crystal	system	functional	remark	result
amorphous Al2O3 surface with an OH density of 7.2 nm⁻²	full inhibitor layer of trimethoxy(phenyl)silane (bound by SiPh(OMe)3 + H* → SiC8H11O2* + CH4O), 1.11 nm² cell, 2.7 molecules per nm²	r2SCAN+rVV10	this method missed its lab check on layers' densities and losses; one patch of a glass that a learned potential made; sensitive to the site; the full layer is bonded otherwise than a lone molecule; the slab has a lower form	average ΔE of reaction per molecule -0.86 eV; reaction energy of putting back the most weakly held molecule -0.73 eV
the reaction Ni(EtCp)2* → Ni(EtCp)* + (EtCp)* on Al/Ni-terminated NiAl(110)	-	optB88-vdW//rev-vdW-DF2	the same calculation in rev-vdW-DF2 missed its lab check; the saddle is mainly another motion than the bond's breaking	reaction barrier measured from the adsorbed reactant 0.78 eV; transition-state energy relative to the gas-phase reactant -0.36 eV